First-principles data

KAg2AcI6 in R-3 / r2SCAN+rVV10 / heat of formation: -1.08 eV/atom
V6CrGe in Pm-3, No. 200 / r²SCAN / heat of formation: -0.18 eV/atom
ordered InSn0.5Ge0.5Br3 in P4mm, No. 99 / r2SCAN+rVV10 / heat of formation: -0.65 eV/atom
La4Ru2Sn in Cc, No. 9 / r²SCAN / heat of formation: -0.45 eV/atom